First-principles data

Crystal & Space group & Theory & Result \\
\hline
Ag2CuPdBr6 & P1 & r²SCAN+rVV10 shifted to the HSE06 gap & refractive index at long wavelengths 2.57; electronic permittivity 6.60; refractive index at 589 nm 2.84; birefringence at long wavelengths 0.473; birefringence at 589 nm 1.676; onset of direct absorption at 1 per μm 1.44 eV \\
Sr2Mn2O4Se & Pnma & r²SCAN shifted to the HSE06 gap & refractive index at long wavelengths 2.09; electronic permittivity 4.38; refractive index at 589 nm 2.18; birefringence at long wavelengths 0.123; birefringence at 589 nm 0.177; Abbe number 17 \\
double perovskite Sr2CuIrO6 & - & r²SCAN shifted to the HSE06 gap & refractive index at long wavelengths 2.80; electronic permittivity 7.87; refractive index at 589 nm 4.51; birefringence at long wavelengths 0.468; birefringence at 589 nm 2.212; onset of direct absorption at 1 per μm 1.89 eV \\
Tl2PmP2S7 & C2/m & r²SCAN+rVV10 shifted to the HSE06 gap & refractive index at long wavelengths 2.42; electronic permittivity 5.85; refractive index at 589 nm 2.54; birefringence at long wavelengths 0.124; birefringence at 589 nm 0.141; Abbe number 15 \\
SrMgZnF6 & P-31c & r²SCAN shifted to the HSE06 gap & refractive index at long wavelengths 1.41; electronic permittivity 2.00; refractive index at 589 nm 1.42; birefringence at long wavelengths 0.004; birefringence at 589 nm 0.004; Abbe number 110 \\
Li2PbSiS4 & I-42m & r²SCAN shifted to the HSE06 gap & refractive index at long wavelengths 2.51; electronic permittivity 6.29; refractive index at 589 nm 2.71; birefringence at long wavelengths 0.014; birefringence at 589 nm 0.007; Abbe number 9.0 \\
Rb2Ni3Te4 & Fmmm & r²SCAN+rVV10 shifted to the HSE06 gap & refractive index at long wavelengths 2.88; electronic permittivity 8.29; refractive index at 589 nm 3.87; birefringence at long wavelengths 0.065; birefringence at 589 nm 0.422; onset of direct absorption at 1 per μm 1.78 eV \\
PbCd2Cl6 & P-31m & r²SCAN+rVV10 shifted to the HSE06 gap & refractive index at long wavelengths 1.93; electronic permittivity 3.73; refractive index at 589 nm 1.99; birefringence at long wavelengths 0.013; birefringence at 589 nm 0.013; Abbe number 25 \\
RbLa9Ir4O24 & I4/m & r²SCAN shifted to the HSE06 gap & refractive index at long wavelengths 2.46; electronic permittivity 6.04; refractive index at 589 nm 2.20; birefringence at long wavelengths 0.138; birefringence at 589 nm 0.317; onset of direct absorption at 1 per μm 1.51 eV \\
C7H9FO3 & P212121 & r²SCAN+rVV10 shifted to the HSE06 gap & refractive index at long wavelengths 1.62; electronic permittivity 2.63; refractive index at 589 nm 1.65; birefringence at long wavelengths 0.229; birefringence at 589 nm 0.269; Abbe number 30 \\
K4CaF6 & R-3c & r²SCAN shifted to the HSE06 gap & refractive index at long wavelengths 1.40; electronic permittivity 1.96; refractive index at 589 nm 1.41; birefringence at long wavelengths 0.006; birefringence at 589 nm 0.006; Abbe number 100 \\
CaPu2Cl8 & C2/m & r²SCAN+rVV10 shifted to the HSE06 gap & refractive index at long wavelengths 1.79; electronic permittivity 3.22; refractive index at 589 nm 1.82; birefringence at long wavelengths 0.085; birefringence at 589 nm 0.091; Abbe number 46 \\
Na2FeInO4 & P2/m & r²SCAN+U shifted to the HSE06 gap & refractive index at long wavelengths 1.93; electronic permittivity 3.72; refractive index at 589 nm 1.99; birefringence at long wavelengths 0.139; birefringence at 589 nm 0.166; Abbe number 20 \\
ZrZnPN & R-3m & r²SCAN shifted to the HSE06 gap & refractive index at long wavelengths 3.33; electronic permittivity 11.1; refractive index at 589 nm 3.81; birefringence at long wavelengths 0.198; birefringence at 589 nm 0.264; onset of direct absorption at 1 per μm 1.81 eV \\
RbB3N2H12 & P2_1/c & r²SCAN shifted to the HSE06 gap & refractive index at long wavelengths 1.55; electronic permittivity 2.40; refractive index at 589 nm 1.56; birefringence at long wavelengths 0.019; birefringence at 589 nm 0.021; Abbe number 57 \\
C3HF6KO4S2 & C2/c & r²SCAN+rVV10 shifted to the HSE06 gap & refractive index at long wavelengths 1.57; electronic permittivity 2.45; refractive index at 589 nm 1.58; birefringence at long wavelengths 0.110; birefringence at 589 nm 0.120; Abbe number 56 \\
Sr2GeF8 & C2/m & r²SCAN shifted to the HSE06 gap & refractive index at long wavelengths 1.43; electronic permittivity 2.06; refractive index at 589 nm 1.44; birefringence at long wavelengths 0.021; birefringence at 589 nm 0.022; Abbe number 110 \\
RaSe2 & C2/c & r²SCAN+rVV10 shifted to the HSE06 gap & refractive index at long wavelengths 2.40; electronic permittivity 5.78; refractive index at 589 nm 2.92; birefringence at long wavelengths 0.691; birefringence at 589 nm 1.446; onset of direct absorption at 1 per μm 2.02 eV \\
C4H5NO2S2 & P212121 & r²SCAN+rVV10 shifted to the HSE06 gap & refractive index at long wavelengths 1.87; electronic permittivity 3.49; refractive index at 589 nm 1.92; birefringence at long wavelengths 0.070; birefringence at 589 nm 0.080; Abbe number 22 \\
Y2HgI6 & P-31m & r²SCAN+rVV10 shifted to the HSE06 gap & refractive index at long wavelengths 2.04; electronic permittivity 4.16; refractive index at 589 nm 2.16; birefringence at long wavelengths 0.004; birefringence at 589 nm 0.017; onset of direct absorption at 1 per μm 2.95 eV \\
CoFeP4O12 & C2/c & r²SCAN+U shifted to the HSE06 gap & refractive index at long wavelengths 1.64; electronic permittivity 2.70; refractive index at 589 nm 1.66; birefringence at long wavelengths 0.030; birefringence at 589 nm 0.032; Abbe number 65 \\
KTlOsCl6 & C2 & r²SCAN+rVV10 shifted to the HSE06 gap & refractive index at long wavelengths 1.99; electronic permittivity 3.97; refractive index at 589 nm 2.05; birefringence at long wavelengths 0.068; birefringence at 589 nm 0.313; onset of direct absorption at 1 per μm 1.58 eV \\
FrNaBr2 & P4/nmm & r²SCAN+rVV10 shifted to the HSE06 gap & refractive index at long wavelengths 1.67; electronic permittivity 2.78; refractive index at 589 nm 1.69; birefringence at long wavelengths 0.004; birefringence at 589 nm 0.005; Abbe number 36 \\
C15H17N3O3 & P-1 & r²SCAN+rVV10 shifted to the HSE06 gap & refractive index at long wavelengths 1.73; electronic permittivity 2.98; refractive index at 589 nm 1.76; birefringence at long wavelengths 0.217; birefringence at 589 nm 0.244; Abbe number 26 \\
Rb3PrBi2Se6 & C2/m & r²SCAN+rVV10 shifted to the HSE06 gap & refractive index at long wavelengths 2.69; electronic permittivity 7.21; refractive index at 589 nm 3.01; birefringence at long wavelengths 0.238; birefringence at 589 nm 0.380; onset of direct absorption at 1 per μm 2.94 eV \\
Sr9H14O2 & P-3 & r²SCAN shifted to the HSE06 gap & refractive index at long wavelengths 1.75; electronic permittivity 3.07; refractive index at 589 nm 1.81; birefringence at long wavelengths 0.006; birefringence at 589 nm 0.005; Abbe number 19 \\
CaPtZn4 & F-43m & r²SCAN shifted to the HSE06 gap & refractive index at long wavelengths 5.05; electronic permittivity 25.5; refractive index at 589 nm 5.57; onset of direct absorption at 1 per μm 1.25 eV; calculated onset above band gap 1.12 eV; onset of direct absorption at 10 per μm 1.33 eV \\
KY(CO3)2 & C2/c & r²SCAN shifted to the HSE06 gap & refractive index at long wavelengths 1.63; electronic permittivity 2.67; refractive index at 589 nm 1.65; birefringence at long wavelengths 0.123; birefringence at 589 nm 0.129; Abbe number 61 \\
PrYCu2O2S2 & P4mm & r²SCAN shifted to the HSE06 gap & refractive index at long wavelengths 2.49; electronic permittivity 6.18; refractive index at 589 nm 2.63; birefringence at long wavelengths 0.113; birefringence at 589 nm 0.152; onset of direct absorption at 1 per μm 2.76 eV \\
Nb3SBrCl6 & P3m1 & r²SCAN+rVV10 shifted to the HSE06 gap & refractive index at long wavelengths 2.53; electronic permittivity 6.40; refractive index at 589 nm 2.25; birefringence at long wavelengths 0.388; birefringence at 589 nm 0.429; onset of direct absorption at 1 per μm 1.71 eV \\
K4AuBr2Cl & P2/m & r²SCAN+rVV10 shifted to the HSE06 gap & refractive index at long wavelengths 1.76; electronic permittivity 3.09; refractive index at 589 nm 1.82; birefringence at long wavelengths 0.021; birefringence at 589 nm 0.036; Abbe number 16 \\
AgBi3Se5 & C2/m & r²SCAN+rVV10 shifted to the HSE06 gap & refractive index at long wavelengths 4.12; electronic permittivity 17.0; refractive index at 589 nm 5.70; birefringence at long wavelengths 0.283; birefringence at 589 nm 0.927; onset of direct absorption at 1 per μm 1.25 eV \\